Simulation summary

When Co$_4$Ge$_7$Sc$_4$ [I4/mmm] is calculated with GGA-PBE, the lattice parameter a is 13.26 angstrom and the c lattice constant is 5.238 angstrom.
When MnO$_5$Sn$_2$ [Cmcm] is calculated with PBE+U, the lattice parameter a is 4.003 angstrom, the lattice parameter b is 10.65 angstrom and the c lattice constant is 10.56 angstrom.